First-principles data

Formula  Symmetry  System  Functional  Remark  Result
amorphous In-Ga-Zn oxide (In:Ga:Zn = 3:1:2)  -  In atom (bonded to 5 O; 3.30 Å from the defect) at interstitial H (charge +1; as a hydroxyl; nearest metals Zn at 2.3 Å, Ga at 2.4 Å, Zn at 2.7 Å, In at 2.8 Å and Ga at 2.9 Å)  DFT-r2SCAN  such values missed their lab check, which had only other elements; a learned potential made the glass  ¹¹⁵In quadrupole coupling C_Q (eQV_zz/h) -287 MHz; quadrupolar asymmetry parameter ηQ 0.61
Ruddlesden-Popper-type Ca₄Sn₃O₁₀  -  stress-free, space group P21/c, the ideal Ruddlesden-Popper cell's axes a ≤ b, single domain at 0 K and fixed strain  DFT-PBEsol  not checked against measurements; the Ruddlesden-Popper cell can't hold tilts that may lower it  dielectric constant along c between fields of ±1 MV/cm 16.6; induced polarisation along the c axis at 1 MV/cm 1.38 μC/cm2; stored energy density at 1 MV/cm along the c axis 0.69 J/cm³
quartz (SiO₂)  P3₂21, No. 154  pair made of Sn on the Si site and F at an interstitial site, charge 0, spin 1/2, about C1 symmetry, nucleus: Si with 4 O at 1.60 to 1.62 Å, 3.98 Å from the atom with the most spin  PBEsol on HSE06 geometries  HSE06, which gave the structure, may spread the hole too far; the isotropic part lacks core polarization  ²⁹Si isotropic hyperfine coupling constant 1.11 MHz; ²⁹Si dipolar hyperfine coupling T (A∥ = a_iso + 2T) -0.19 MHz
Si(NHSiH₃)₂F-NHSiH₃ + H₃O⁺ acid hydrolysis reaction in water (Si–N cleavage, silicon nitride cluster model)  -  3 extra explicit H2O, [etchant] = 1 M, associative pathway  ωB97M-V/SMD//B3LYP-D4  this method missed its lab check  ΔG of the reactant complex vs. separated reactants (25 °C) 35.0 kJ/mol; free energy of the Si–O bond-forming transition state TS1 relative to the isolated reactants at 25 °C 46.6 kJ/mol; Gibbs free energy of the first intermediate (adduct) relative to the separated reactants at 25 °C 23.9 kJ/mol; G(TS2) − G(separated reactants) for H transfer at 25 °C 41.0 kJ/mol; ΔG(separated reactants → adduct Int2) at 25 °C 24.0 kJ/mol; free energy of the third activated complex (H transfer) relative to the sum of the individual reactant free energies at 25 °C 38.1 kJ/mol
amorphous oxide with a metal composition of In:Ga:Zn = 1:1:4  -  O atom (bonded to 1 In, 1 Ga and 2 Zn; 3.74 Å from the defect) at interstitial H (charge -1; as a hydroxyl; nearest metals Zn at 2.4 Å, Zn at 2.5 Å, Ga at 2.5 Å, Ga at 2.8 Å and In at 3.2 Å)  DFT-r2SCAN  not checked against measurements; a learned potential made the glass; it may ionize in a larger cell; metals trap two of the electrons, and in HSE06 such forms are almost never as stable as charge +1; includes a lasting rearrangement of the glass; without the cell's charged background, about 0.2 eV higher per unit of positive charge; with the core hole its sign may differ  initial-state contribution to the O 1s binding energy shift from the average over O atoms in the defect-free film 0.15 eV; defect-induced initial-state shift in the O 1s binding energy of the same atom 0.04 eV
amorphous InGaZnO4  -  O vacancy (charge +1; the missing O was bonded to 1 In and 3 Ga; nearest metals Ga at 2.0 Å, Ga at 2.3 Å, Ga at 2.4 Å, In at 2.5 Å and Ga at 3.7 Å)  HSE06 on r²SCAN geometries  not checked against measurements; a learned potential made the glass; it may ionize in a larger cell; this form is never the stable one in HSE06  root-mean-square width of the entire electron spin resonance spectrum arising from indium, gallium and hydrogen hyperfine interactions 103.0 mT; standard deviation of the complete electron paramagnetic resonance line shape from hyperfine coupling to all indium, gallium and hydrogen nuclei but the single largest contributor 34.6 mT; spin participation number divided by the number of atoms in the cell (N ≈ 170) 0.028
one Al atom on free-standing monolayer 1H-MoS2 with two neighbouring S vacancies in the upper face  -  where it lands from below  r²SCAN+rVV10  -  Bader effective charge of Al, positive for electron loss 1.03 e; local magnetic moment on the Al atom from Hirshfeld partitioning 0.00 Bohr magnetons; M_tot 1 Bohr magnetons; closest Al–S distance 2.53 angstrom; closest Al–Mo distance 3.24 angstrom
Ti in place of one Cu atom in the top plane of the Cu(110) surface  -  -  BEEF-vdW on rescaled rev-vdW-DF2 geometries  the same calculation in rev-vdW-DF2 missed its lab check on pure metals  substitution energy E_sub (Ti on the Cu site, elemental solid reference states) 0.83 eV; segregation energy E_seg with respect to the same type of site at a depth of 3.7 Å (negative if this site is favoured) 0.53 eV
acac* + O* → CH₃C(O)CHC(CH₂)O* + OH* on the Ru(101̄1) surface  -  acac: acetylacetonate  harmonic transition-state theory on rev-vdW-DF2  this method missed its lab check on barriers  log10 of the forward rate coefficient in s⁻¹ per surface site at 200 °C, for unit coverages of the reactants 2.1; log10 of the forward rate coefficient in s⁻¹ per surface site at 300 °C, for unit coverages of the reactants 4.0; log10 of the forward rate coefficient in s⁻¹ per surface site at 400 °C, for unit coverages of the reactants 5.4; log10 of the reverse reaction rate per site in s⁻¹ at unit coverages and 300 °C 4.2
the hcp Ru(0001) / Mo-terminated A15 Mo3Al(001) junction  -  listed from the bottom up, matched at 15:4 surface cells, strained by up to 1.7%, each crystal's close-packed rows turned from the last one's by 14°  r²SCAN + Landauer transport  this method missed its lab check on sharp joins of pure metals; an idealized interface; a lower structure may exist  resistance-area product 1.74 fΩ m²; average electron reflection coefficient, incident from the bottom Ru 79.8 %; mean electron reflection probability for incidence from the upper Mo₃Al 38.0 %; areal Landauer conductance 0.3378 ×10¹⁵ S/m²
wurtzite-structure Al₀.₇₅Sc₀.₂₅N with 8.33% of its cation sites occupied by Y  -  (0001) film, -3% biaxial strain, one Al₃₂Sc₁₂Y₄N₄₈ SQS, single-domain  DFT (LDA)  the same calculation in r2SCAN+rVV10 missed its lab check  clamped-film piezoelectric coefficient d33,f along the film normal 6.73 pm/V
amorphous oxide with a metal composition of In:Ga:Zn = 2:2:1  -  O atom (bonded to 2 In and 2 Ga; to 2 In and 1 Ga without the defect; 2.44 Å from the defect) at interstitial H (charge -1; as H on metal; nearest metals Ga at 1.8 Å, In at 2.0 Å, In at 2.7 Å, In at 3.0 Å and Ga at 3.0 Å)  DFT-r2SCAN  not checked against measurements; a learned potential made the glass; usually not the lowest form at this charge; without the cell's charged background, about 0.2 eV higher per unit of positive charge; with the core hole its sign may differ  initial-state contribution to the O 1s binding energy shift from the average over O atoms in the defect-free film -0.12 eV; defect-induced initial-state shift in the O 1s binding energy of the same atom -0.47 eV
LaScO₃ perovskite  -  epitaxial (110) film, 0% in-plane biaxial strain, P1̄ symmetry, axes apc ≤ bpc  DFT-PBEsol  not checked against measurements  unit-cell dimension a 4.021 angstrom; cell parameter along the b axis 4.031 angstrom; cell parameter along the c axis 4.027 angstrom; volume per formula unit 65.26 Å3; ⟨B–X–B⟩ angle (B = octahedral cation, X = bridging anion) 148.1 °; largest departure of a unit-cell angle from 90° 0.6 °
AsH₃ adsorbed at the fluorinated (0001) face of α-Al₂O₃, 15.3 bridging F per square nanometre  -  adsorbed as the whole molecule, 0.73 per square nanometre  ωB97M-V//r²SCAN+rVV10  not checked against measurements  adsorption energy (negative if bound) -0.17 eV
cubic RuAl  Pm3̄m, No. 221  Ti on the Al site, rich limits from the elemental reference phases or the onset of spontaneous vacancy formation, neglecting secondary compound phases  DFT-r2SCAN  not checked against measurements  defect formation energy of dissolved Ti, Ru-rich chemical potentials, bulk Ti reference -2.08 eV; defect formation energy of dissolved Ti, Al-rich chemical potentials, bulk Ti reference -0.66 eV
tetragonal (P42/nmc) ZrO2 with Ge on 6.25% of the cation sites  -  clamped to the polar phase's (111) plane at +3% biaxial strain, in its own lowest orientation, one quasi-random Zr30Ge2O64 cell  DFT-PBEsol  not checked against measurements; the tetragonal cell is distorted, and is tetragonal only on average  ⟨ε∞⟩ 5.42
gas-phase dissociative electron attachment e⁻ + AlH2(NHtBu) → AlH2 + NHtBu⁻  -  -  CCSD(T)//ωB97X-D3(BJ)  not checked against measurements  0 K thermochemical threshold energy 3.60 eV
the reaction CH3N* → CH3* + N* on Si-terminated NbSi2(10-12)  -  -  rev-vdW-DF2  not checked against measurements; the surface itself rearranges  ΔE_rxn (species adsorbed separately) -0.33 eV
orthorhombic Ca₂Pd₂Ag  Immm, No. 71  r²SCAN geometry, a < b < c setting  DFT-PBEsol  -  G/A (ballistic) across (001) 0.356 ×10¹⁵ S/m²; G/A (ballistic) across (100) 0.454 ×10¹⁵ S/m²; G/A (ballistic) across (010) 0.475 ×10¹⁵ S/m²; G/A (ballistic) across (110) 0.468 ×10¹⁵ S/m²; G/A (ballistic) across (101) 0.463 ×10¹⁵ S/m²; G/A (ballistic) across (011) 0.450 ×10¹⁵ S/m²
[CdF₃(OH)]²⁻(aq)  -  singlet tetrahedral complex  B3LYP-D4/C-PCM with no outer waters  -  Cd-F distance 2.172 angstrom; Cd–O distance to the hydroxido ligand 2.160 angstrom
the aqueous cleavage of the Ge-O bond of Ge(OH)2F-OGe(OH)3 (a cluster model of GeO2) by HF  -  3 further explicit waters, etchant at 1 mol/L, an alternative to the lowest path found, associative path  ωB97M-V/SMD//B3LYP-D4  this method missed its lab check  Gibbs energy of activation at 25 °C taken as the largest increase from the reactants or any preceding minimum 24.9 kJ/mol
pristine (1̄11) facet of m-HfO₂  -  C atom (in C4H12NSi; bonded to 3 H and N; one of 2 alike) of reacted SiMe2(NMe2)2 (split into C4H12NSi (on Hf and O) and C2H6N (on Hf)), adsorbed at a surface density of 0.76 × 10¹⁴ per cm²  r²SCAN ΔSCF on r²SCAN+rVV10 geometries  not checked against measurements; other products may be lower  C 1s core-electron binding energy shift (ΔCEBE) from C with 3 H and one N as bonded neighbors in an isolated Me2Si(NMe2)2 molecule 0.29 eV; C 1s core-electron binding-energy shift excluding final-state effects, relative to C coordinated by 3 H and N in gas-phase SiMe₂(NMe₂)₂ 1.41 eV; final-state screening contribution to the C 1s core-level shift vs C bound to 3 H and one N in gaseous bis(dimethylamino)dimethylsilane -1.12 eV
L12 ScRh₃  -  Fuchs–Sondheimer p = 0, no grain-boundary scattering, averaged over orientations  PBEsol + a Boltzmann size-effect model  not checked against measurements; its bulk resistivity comes from a calculation that missed its lab check  square-wire resistivity at 295 K and 5 nm linewidth 28.3 uOhm cm; square-wire resistivity at 295 K and 10 nm linewidth 21.0 uOhm cm; square-wire resistivity at 295 K and 20 nm linewidth 17.3 uOhm cm; square-wire resistivity at 295 K and 50 nm linewidth 15.1 uOhm cm
diamond-cubic Ge  -  P substitutional, most favourable atomic arrangement for each defect charge  DFT-r2SCAN  -  relaxation volume in charge state +1 with the Fermi level at the valence band maximum -2.9 Å3; charge-state +1 relaxation volume, Fermi level pinned to the conduction band edge 4.5 Å3; rate of change of the formation energy with equibiaxial tensile strain in (001), charge +1, Fermi level at the top of the valence band 17 meV/%; slope of defect formation energy vs. tensile strain, uniaxial stress along [110], charge +1, Fermi level at the valence band edge 8 meV/%